At the r2SCAN+rVV10 level, Sn2LaTlCl8 (P-1) shows a Bader volume averaged over Tl sites of 32.8 Å³, a Bader volume averaged over La sites of 21.2 Å³, a Bader volume averaged over Sn sites of 25.8 Å³ and a Bader volume averaged over Cl sites of 32.9 Å³.